Calculated properties

Q: What does optB88-vdW give for Li2AgI3 (Cmc21, No. 36)?
A: The energy of formation is -1.23 eV/atom.

Q: What does r2SCAN meta-GGA give for Sc5PBi4 (Immm, No. 71)?
A: The energy of formation is -0.97 eV/atom.

Task: estimate the OFR2 result for CaCu2Ge (P63/mmc, No. 194) (remark: doubtful: it includes the strain energy of another functional's geometry).
Answer: energy of formation -0.28 eV/atom

Task: estimate the PET-MAD-S 1.6 (machine-learned potential) result for BaZn2Al4Ga (Immm, No. 71).
Answer: energy of formation -0.19 eV/atom